First-principles data

CoO(iPr-amd) adsorbed on Co(0001) (iPr-amd: N,N'-diisopropylacetamidinate) was studied in rev-vdW-DF2, where its adsorbate Co–O bond length equals 1.89 Å.